Relaxed structures from a DFT study of Si on Ga's site at the P core of the Lomer edge dislocation in GaP (F-43m)

They can include metastable forms and reference structures, such as a clean host or a free molecule. Learned potentials proposed many of the starting structures, and made any amorphous part.

The defect in the dipole's cell (Ga279P280Si, net moment 1 μB), relaxed in r2SCAN:
560
Lattice="19.1433 -19.3605 -1.9294 19.1434 19.3605 1.9258 0 0 15.4207" pbc="T T T"
Ga 19.189 -17.285 -0.008
P 21.206 -15.908 -0.002
P 17.419 -15.816 0.01
Ga 19.669 -11.76 0
Ga 23.502 -11.805 -0.002
Ga 15.913 -11.675 -0.005
Ga 12.151 -11.511 -0.004
P 25.496 -10.46 -0.002
P 21.604 -10.382 -0.002
P 10.211 -10.256 -0.002
P 14.081 -10.261 -0.003
P 17.822 -10.334 -0.003
Ga 8.288 -6.42 0
Ga 12.124 -6.419 -0.003
Ga 15.877 -6.307 -0.004
Ga 19.599 -6.223 -0.003
Ga 23.457 -6.207 -0.003
Ga 27.378 -6.142 -0.002
Ga 31.303 -6.127 -0.002
P 10.206 -5.171 -0.001
P 6.46 -5.021 0.002
P 13.953 -5.02 -0.003
P 17.661 -4.839 -0.002
P 21.471 -4.827 -0.002
P 25.355 -4.773 -0.003
P 33.333 -4.766 -0.002
P 29.328 -4.686 -0.003
Ga 8.991 -1.202 0
Ga 11.426 -1.202 -0.002
Si 30.478 -1.152 -0.003
Ga 5.326 -0.786 0
Ga 15.098 -0.788 -0.002
Ga 1.479 -0.699 0
Ga 18.952 -0.711 -0.002
Ga 22.842 -0.662 -0.002
Ga 26.86 -0.597 -0.002
Ga 35.834 -0.57 -0.004
P 18.785 -18.637 1.918
Ga 17.608 -14.486 1.935
Ga 21.406 -14.546 1.926
P 23.416 -13.201 1.926
P 19.561 -13.119 1.932
P 15.839 -12.995 1.925
Ga 10.209 -8.968 1.926
Ga 14.073 -8.971 1.924
Ga 17.827 -8.995 1.924
Ga 21.606 -8.995 1.926
Ga 25.487 -9.03 1.927
Ga 29.35 -9.034 1.926
P 8.272 -7.708 1.928
P 12.144 -7.706 1.925
P 15.946 -7.621 1.924
P 19.693 -7.59 1.925
P 23.534 -7.612 1.926
P 27.411 -7.575 1.929
Ga 10.203 -3.897 1.927
Ga 6.563 -3.712 1.93
Ga 13.848 -3.711 1.924
Ga 17.472 -3.483 1.925
Ga 21.288 -3.451 1.925
Ga 25.219 -3.373 1.928
Ga 33.471 -3.334 1.898
Ga 29.319 -3.249 1.936
P 8.456 -2.437 1.928
P 11.954 -2.44 1.928
P 4.912 -2.124 1.927
P 15.502 -2.125 1.926
P 19.286 -2.062 1.926
P 23.141 -2.032 1.924
P 31.456 -1.975 1.923
P 35.55 -2.001 1.9
P 27.142 -1.945 1.938
Ga 7.871 1.833 1.927
Ga 12.552 1.83 1.927
Ga 3.9 2.021 1.927
Ga 16.531 2.016 1.927
Ga 20.393 2.062 1.925
Ga 24.181 2.115 1.915
Ga 34.617 2.153 1.853
Ga 31.046 2.502 1.908
Ga 27.702 2.585 1.928
P 10.214 2.985 1.927
P 6.006 3.331 1.927
P 14.423 3.326 1.928
P 18.376 3.443 1.927
P 22.197 3.495 1.926
P 25.758 3.777 1.93
P 32.966 3.754 1.923
P 29.399 4.079 1.909
Ga 8.274 7.417 1.927
Ga 12.148 7.418 1.927
Ga 16.063 7.556 1.928
Ga 19.9 7.593 1.927
Ga 23.649 7.69 1.926
Ga 27.419 7.844 1.923
P 10.21 8.881 1.927
P 14.067 8.904 1.927
P 17.963 8.974 1.928
P 21.739 9.028 1.927
P 25.487 9.093 1.926
Ga 19.953 13.145 1.927
Ga 23.679 13.054 1.928
Ga 16.096 13.163 1.927
P 18.081 14.541 1.926
P 21.895 14.522 1.927
Ga 19.164 -17.299 3.848
P 33.329 -4.751 3.835
Ga 35.852 -0.659 3.84
Ga 31.928 -0.571 3.821
P 34.054 0.82 3.812
P 28.231 1.289 3.848
Ga 33.046 5.081 3.84
Ga 29.372 5.341 3.834
P 27.436 6.555 3.845
P 31.291 6.569 3.85
Ga 18.251 15.929 3.847
P 20.269 17.304 3.849
P 17.366 -15.86 3.85
P 21.184 -15.916 3.851
Ga 19.667 -11.761 3.857
Ga 23.499 -11.806 3.854
Ga 15.91 -11.673 3.85
Ga 12.148 -11.512 3.852
P 25.494 -10.461 3.854
P 21.602 -10.383 3.855
P 10.21 -10.256 3.853
P 14.078 -10.261 3.853
P 17.82 -10.333 3.852
Ga 8.288 -6.42 3.856
Ga 12.123 -6.419 3.853
Ga 15.876 -6.306 3.851
Ga 19.598 -6.222 3.852
Ga 23.454 -6.209 3.853
Ga 27.372 -6.146 3.865
Ga 31.311 -6.125 3.853
P 10.206 -5.171 3.855
P 6.46 -5.021 3.857
P 13.952 -5.02 3.852
P 17.661 -4.839 3.853
P 21.47 -4.827 3.852
P 25.353 -4.777 3.854
P 29.323 -4.696 3.864
Ga 8.987 -1.201 3.857
Ga 11.424 -1.201 3.855
Ga 5.316 -0.787 3.855
Ga 15.098 -0.788 3.854
Ga 1.459 -0.706 3.851
Ga 18.952 -0.712 3.853
Ga 22.836 -0.669 3.852
Ga 26.78 -0.583 3.852
P 7.428 0.51 3.854
P 12.989 0.507 3.855
P 3.518 0.673 3.852
P 16.899 0.669 3.854
P 20.773 0.716 3.853
P 24.657 0.789 3.852
P 30.472 1.287 3.86
Ga 10.212 4.455 3.855
Ga 6.161 4.716 3.855
Ga 14.262 4.714 3.855
Ga 18.163 4.811 3.855
Ga 21.977 4.853 3.853
Ga 25.66 5.094 3.855
P 8.255 5.97 3.855
P 12.17 5.97 3.855
P 16.152 6.157 3.855
P 20.017 6.224 3.855
P 23.723 6.369 3.856
Ga 14.07 10.339 3.855
Ga 17.952 10.367 3.855
Ga 21.729 10.369 3.855
Ga 25.488 10.387 3.853
P 23.614 11.737 3.855
P 12.139 11.794 3.856
P 16.022 11.753 3.853
P 19.863 11.774 3.854
Ga 22.08 15.881 3.854
P 18.781 -18.642 5.78
Ga 21.396 -14.552 5.779
Ga 17.584 -14.509 5.78
P 23.408 -13.206 5.779
P 19.544 -13.134 5.779
P 15.838 -12.992 5.78
Ga 10.207 -8.969 5.782
Ga 14.072 -8.971 5.78
Ga 17.826 -8.995 5.779
Ga 21.607 -8.994 5.78
Ga 25.485 -9.033 5.784
P 8.272 -7.708 5.783
P 12.142 -7.707 5.781
P 15.945 -7.621 5.779
P 19.692 -7.59 5.78
P 23.535 -7.612 5.781
P 27.412 -7.579 5.787
Ga 10.203 -3.896 5.782
Ga 6.563 -3.712 5.785
Ga 13.848 -3.711 5.779
Ga 17.474 -3.483 5.78
Ga 21.292 -3.452 5.78
Ga 25.229 -3.376 5.778
Ga 33.472 -3.37 5.774
Ga 29.351 -3.242 5.771
P 8.455 -2.438 5.785
P 11.954 -2.439 5.784
P 4.91 -2.125 5.782
P 15.503 -2.125 5.781
P 19.289 -2.062 5.781
P 23.148 -2.032 5.78
P 35.549 -2.024 5.774
P 27.154 -1.932 5.78
P 31.547 -1.928 5.763
Ga 7.862 1.831 5.782
Ga 12.552 1.83 5.782
Ga 3.884 2.017 5.781
Ga 16.531 2.015 5.782
Ga 20.392 2.061 5.781
Ga 24.177 2.118 5.78
Ga 34.525 2.113 5.762
Ga 27.705 2.569 5.776
Ga 31.008 2.571 5.781
P 10.21 2.983 5.782
P 5.995 3.328 5.781
P 14.423 3.326 5.783
P 18.376 3.443 5.782
P 22.195 3.495 5.782
P 25.762 3.77 5.781
P 32.948 3.773 5.778
P 29.355 4.116 5.777
Ga 8.273 7.416 5.783
Ga 12.148 7.418 5.783
Ga 16.063 7.556 5.783
Ga 19.9 7.593 5.782
Ga 23.648 7.691 5.783
Ga 27.421 7.841 5.773
P 10.21 8.88 5.783
P 14.067 8.904 5.782
P 17.963 8.974 5.782
P 21.739 9.029 5.783
P 25.488 9.092 5.779
Ga 19.951 13.147 5.78
Ga 23.679 13.052 5.784
Ga 16.091 13.169 5.775
P 18.079 14.545 5.775
P 21.895 14.521 5.781
Ga 19.164 -17.299 7.712
P 17.365 -15.86 7.709
P 21.184 -15.916 7.708
Ga 19.666 -11.762 7.701
Ga 23.497 -11.81 7.705
Ga 15.91 -11.673 7.709
Ga 12.148 -11.512 7.71
P 25.492 -10.467 7.706
P 21.601 -10.384 7.704
P 10.21 -10.257 7.71
P 14.078 -10.261 7.708
P 17.82 -10.334 7.706
Ga 8.288 -6.42 7.711
Ga 12.124 -6.419 7.708
Ga 15.877 -6.306 7.706
Ga 19.6 -6.222 7.707
Ga 23.457 -6.209 7.707
Ga 27.382 -6.132 7.708
Ga 31.323 -6.128 7.708
P 10.206 -5.171 7.71
P 6.46 -5.021 7.712
P 13.953 -5.02 7.707
P 17.662 -4.839 7.708
P 21.473 -4.827 7.708
P 25.359 -4.772 7.708
P 33.342 -4.766 7.708
P 29.351 -4.661 7.707
Ga 8.988 -1.198 7.712
Ga 11.422 -1.198 7.71
Ga 5.314 -0.787 7.711
Ga 15.098 -0.788 7.709
Ga 1.458 -0.71 7.71
Ga 18.953 -0.713 7.709
Ga 22.838 -0.67 7.709
Ga 35.86 -0.667 7.707
Ga 26.788 -0.581 7.708
Ga 31.92 -0.584 7.707
P 7.425 0.51 7.71
P 12.99 0.508 7.71
P 3.514 0.671 7.709
P 16.9 0.669 7.71
P 20.774 0.716 7.709
P 24.66 0.786 7.709
P 34.041 0.793 7.706
P 28.233 1.292 7.708
P 30.474 1.29 7.707
Ga 10.21 4.454 7.71
Ga 6.156 4.714 7.709
Ga 14.262 4.713 7.71
Ga 18.162 4.81 7.71
Ga 21.975 4.855 7.71
Ga 25.663 5.089 7.708
Ga 33.046 5.089 7.707
Ga 29.355 5.361 7.707
P 8.251 5.967 7.709
P 12.169 5.968 7.71
P 16.152 6.157 7.71
P 20.016 6.226 7.711
P 23.724 6.366 7.709
P 27.422 6.569 7.708
P 31.286 6.57 7.707
Ga 10.21 10.326 7.711
Ga 14.073 10.338 7.71
Ga 17.952 10.369 7.708
Ga 21.728 10.37 7.71
Ga 25.491 10.382 7.71
P 23.616 11.734 7.71
P 12.142 11.795 7.709
P 16.022 11.757 7.706
P 19.863 11.776 7.708
Ga 18.26 15.917 7.706
Ga 22.08 15.88 7.709
P 20.267 17.302 7.706
P 18.784 -18.637 9.643
Ga 17.608 -14.486 9.625
Ga 21.405 -14.547 9.633
P 23.415 -13.203 9.633
P 19.561 -13.12 9.627
P 15.839 -12.995 9.635
Ga 10.209 -8.968 9.638
Ga 14.073 -8.971 9.635
Ga 17.827 -8.996 9.634
Ga 21.606 -8.997 9.632
Ga 25.485 -9.034 9.63
P 8.272 -7.708 9.638
P 12.144 -7.707 9.636
P 15.947 -7.621 9.634
P 19.693 -7.59 9.634
P 23.534 -7.614 9.633
P 27.411 -7.58 9.627
Ga 10.204 -3.895 9.637
Ga 6.563 -3.712 9.64
Ga 13.848 -3.711 9.634
Ga 17.474 -3.483 9.635
Ga 21.292 -3.452 9.636
Ga 25.229 -3.376 9.637
Ga 33.472 -3.37 9.642
Ga 29.351 -3.241 9.643
P 8.455 -2.438 9.639
P 11.955 -2.439 9.637
P 4.91 -2.125 9.638
P 15.503 -2.125 9.636
P 19.289 -2.062 9.637
P 23.148 -2.032 9.637
P 35.549 -2.023 9.64
P 27.154 -1.932 9.636
Ga 7.862 1.831 9.637
Ga 12.552 1.831 9.637
Ga 3.884 2.017 9.638
Ga 16.531 2.015 9.637
Ga 20.392 2.061 9.637
Ga 24.177 2.118 9.638
Ga 27.705 2.569 9.639
Ga 31.007 2.571 9.633
P 10.21 2.983 9.637
P 5.995 3.328 9.636
P 14.423 3.326 9.638
P 18.376 3.443 9.638
P 22.195 3.495 9.637
P 25.761 3.77 9.636
P 32.947 3.773 9.636
P 29.355 4.117 9.638
Ga 8.274 7.414 9.636
Ga 12.149 7.417 9.637
Ga 16.064 7.556 9.638
Ga 19.899 7.595 9.638
Ga 23.647 7.692 9.636
Ga 27.421 7.841 9.643
P 10.211 8.878 9.637
P 14.068 8.904 9.637
P 17.961 8.977 9.638
P 21.738 9.03 9.637
P 25.488 9.092 9.64
Ga 19.954 13.145 9.638
Ga 23.68 13.052 9.638
Ga 16.101 13.158 9.637
P 18.083 14.541 9.637
P 21.896 14.522 9.637
P 31.547 -1.928 9.652
Ga 34.525 2.113 9.651
P 29.323 -4.697 11.549
Ga 19.189 -17.285 11.569
P 21.205 -15.908 11.561
P 17.418 -15.817 11.55
Ga 19.669 -11.76 11.559
Ga 23.501 -11.806 11.561
Ga 15.913 -11.676 11.565
Ga 12.151 -11.511 11.565
P 25.496 -10.461 11.56
P 21.604 -10.382 11.56
P 10.211 -10.256 11.565
P 14.081 -10.261 11.563
P 17.822 -10.334 11.562
Ga 8.288 -6.42 11.566
Ga 12.124 -6.419 11.563
Ga 15.877 -6.307 11.561
Ga 19.599 -6.223 11.562
Ga 23.454 -6.211 11.561
Ga 27.372 -6.147 11.55
Ga 31.311 -6.126 11.562
P 10.206 -5.171 11.565
P 6.459 -5.021 11.567
P 13.953 -5.02 11.562
P 17.661 -4.839 11.563
P 21.471 -4.827 11.563
P 25.353 -4.778 11.561
P 33.329 -4.751 11.581
Ga 8.989 -1.198 11.565
Ga 11.423 -1.198 11.563
Ga 5.316 -0.787 11.566
Ga 15.098 -0.788 11.564
Ga 1.459 -0.707 11.569
Ga 18.952 -0.712 11.564
Ga 22.836 -0.669 11.565
Ga 35.852 -0.659 11.574
Ga 26.78 -0.583 11.565
Ga 31.927 -0.57 11.593
P 7.427 0.511 11.565
P 12.99 0.508 11.565
P 3.518 0.672 11.566
P 16.899 0.669 11.565
P 20.773 0.716 11.565
P 24.657 0.789 11.566
P 34.053 0.82 11.601
P 28.231 1.289 11.567
P 30.472 1.288 11.555
Ga 10.212 4.454 11.564
Ga 6.161 4.715 11.563
Ga 14.263 4.713 11.565
Ga 18.163 4.811 11.565
Ga 21.977 4.854 11.566
Ga 25.66 5.094 11.562
Ga 33.046 5.081 11.573
Ga 29.372 5.341 11.581
P 8.255 5.968 11.564
P 12.17 5.969 11.565
P 16.152 6.157 11.565
P 20.017 6.225 11.565
P 23.723 6.369 11.563
P 27.435 6.555 11.572
P 31.291 6.569 11.564
Ga 10.21 10.325 11.563
Ga 14.073 10.338 11.564
Ga 17.951 10.369 11.567
Ga 21.728 10.37 11.566
Ga 25.488 10.387 11.566
P 23.613 11.737 11.566
P 12.142 11.794 11.564
P 16.022 11.757 11.569
P 19.863 11.776 11.567
Ga 18.26 15.917 11.567
Ga 22.081 15.88 11.565
P 20.267 17.302 11.565
P 18.818 -18.628 13.491
Ga 17.615 -14.483 13.49
Ga 21.411 -14.544 13.49
P 23.42 -13.199 13.49
P 19.566 -13.116 13.49
P 15.839 -12.998 13.49
Ga 10.209 -8.967 13.492
Ga 14.074 -8.971 13.49
Ga 17.828 -8.996 13.49
Ga 21.607 -8.996 13.49
Ga 25.487 -9.03 13.489
P 8.272 -7.708 13.493
P 12.144 -7.707 13.491
P 15.947 -7.621 13.489
P 19.693 -7.59 13.49
P 23.535 -7.613 13.49
P 27.412 -7.575 13.487
Ga 10.203 -3.896 13.492
Ga 6.563 -3.712 13.495
Ga 13.848 -3.711 13.489
Ga 17.473 -3.483 13.491
Ga 21.288 -3.452 13.491
Ga 25.219 -3.373 13.488
Ga 29.319 -3.251 13.476
Ga 33.47 -3.334 13.518
P 8.456 -2.437 13.492
P 11.955 -2.44 13.491
P 4.912 -2.124 13.494
P 15.502 -2.125 13.492
P 19.286 -2.062 13.492
P 23.141 -2.032 13.493
P 31.454 -1.974 13.492
P 35.549 -2.002 13.514
P 27.142 -1.946 13.478
Ga 7.871 1.833 13.492
Ga 12.553 1.831 13.492
Ga 3.899 2.021 13.492
Ga 16.532 2.016 13.492
Ga 20.393 2.062 13.493
Ga 24.181 2.115 13.503
Ga 31.046 2.502 13.507
Ga 27.702 2.586 13.487
P 10.214 2.984 13.492
P 6.006 3.331 13.491
P 14.424 3.326 13.493
P 18.376 3.444 13.493
P 22.197 3.495 13.493
P 25.757 3.777 13.487
P 32.966 3.753 13.491
P 29.4 4.079 13.506
Ga 8.275 7.416 13.491
Ga 12.149 7.418 13.492
Ga 16.063 7.556 13.493
Ga 19.9 7.593 13.493
Ga 23.649 7.69 13.492
Ga 27.419 7.844 13.494
P 10.211 8.88 13.492
P 14.067 8.904 13.492
P 17.963 8.975 13.494
P 21.739 9.029 13.493
P 25.487 9.094 13.493
Ga 19.951 13.147 13.495
Ga 23.678 13.053 13.494
Ga 16.091 13.169 13.5
P 18.079 14.545 13.498
P 21.894 14.522 13.493
Ga 34.617 2.153 13.56
P 7.435 0.512 15.42
P 12.99 0.507 15.421
P 3.535 0.676 15.42
P 16.899 0.67 15.42
P 20.773 0.716 15.419
P 24.672 0.779 15.419
P 34.059 0.881 15.417
P 30.463 1.16 15.418
P 28.209 1.331 15.418
Ga 10.213 4.455 15.42
Ga 6.164 4.717 15.419
Ga 14.262 4.714 15.421
Ga 18.163 4.811 15.42
Ga 21.977 4.854 15.42
Ga 25.663 5.091 15.419
Ga 33.045 5.076 15.417
Ga 29.368 5.348 15.418
P 8.257 5.97 15.42
P 12.171 5.97 15.42
P 16.152 6.157 15.421
P 20.017 6.225 15.421
P 23.725 6.367 15.42
P 27.433 6.559 15.419
P 31.292 6.569 15.417
Ga 10.207 10.327 15.419
Ga 14.07 10.339 15.42
Ga 17.952 10.367 15.421
Ga 21.729 10.369 15.421
Ga 25.488 10.387 15.42
P 23.614 11.737 15.421
P 12.139 11.794 15.419
P 16.022 11.753 15.421
P 19.863 11.774 15.421
Ga 18.251 15.929 15.427
Ga 22.08 15.881 15.42
P 20.269 17.304 15.423
